Simulation summary

## La3Ag5Zn6 (C2/m), neutral vacancy on the Zn sublattice (V_Zn) (6-fold site), cell size N_atoms = 28
DFT (r2SCAN) results
N(E) within ~0.4 eV of EF: 0.583 states/eV per atom

## Ba4Sn11Ge (Imm2)
DFT (r2SCAN) results
N(E) within ~0.4 eV of EF: 0.454 states/eV per atom
VRH shear modulus G: 24.02 GPa
Young's modulus (Voigt–Reuss–Hill average): 59.79 GPa
mixing energy relative to BaGe3 and BaSn3 in the I4/mmm structure: 4.813 meV per atom
Poisson's ratio (Voigt–Reuss–Hill average): 0.245
polycrystalline P-wave velocity: 3.327 km s⁻¹